First-principles data

compound & symmetry & theory & colour CIELAB (L*) & colour CIELAB (a*) & colour CIELAB (b*) & colour CIELAB (C*) \\
\hline
Zr5Pd9P7 & Amm2 & DFT (r2SCAN) & 74 & 1 & 3 & 3 \\
Sc4PTeSe2 & P2/m & DFT (r2SCAN) & 57 & 4 & 0.00 & 4 \\
NbPd2Zn & P4/mmm & DFT (r2SCAN) & 80 & -1 & 9 & 9 \\
Nb6VMo & I4/mmm & DFT (r2SCAN) & 80 & 1 & 0.00 & 1 \\
ordered SrIn1.5Ga2Al0.5 & P-4m2 & DFT (r2SCAN) & 81 & 3 & -3 & 4 \\
Ca3Ni4Cu2 & C2/m & DFT (r2SCAN) & 79 & 1 & 3 & 3 \\
Ca2Pd3Ge4Si & P-4m2 & DFT (r2SCAN) & 75 & 3 & 3 & 4 \\
LaAu3Si2 & C2/m & DFT (r2SCAN) & 78 & -2 & 5 & 5 \\
Ni2ZrSb & P63/mmc & DFT (r2SCAN) & 73 & 3 & -2 & 3 \\
Ba2PtRhN2 & Pmmm & DFT (r2SCAN) & 63 & 14 & -2 & 14 \\
AgGa2Sn & C2/c & DFT (r2SCAN) & 92 & 0.00 & 0.00 & 0.00 \\
YScZr2Sb2 & I4mm & DFT (r2SCAN) & 71 & 3 & 3 & 4 \\